Calculated properties

formula, symmetry, theory, result
CaHf15O31, P1, DFT (r2SCAN), NN Hf–O separation 1.97 Å; NN Ca–O separation 2.20 Å
NaHgAuS2, Pccm, r²SCAN+rVV10, NN Au–S separation 2.31 Å; NN Hg–S separation 2.61 Å; NN Na–S separation 2.84 Å
monoclinic Ni6Ir2Si, "C2/m, No. 12", DFT (r2SCAN), NN Ir–Si separation 2.45 Å; smallest nickel–nickel separation d_min 2.45 Å
cubic MnCo3, "Fm-3m, No. 225", DFT (r2SCAN), smallest cobalt–cobalt separation d_min 2.46 Å; NN Mn–Co separation 2.46 Å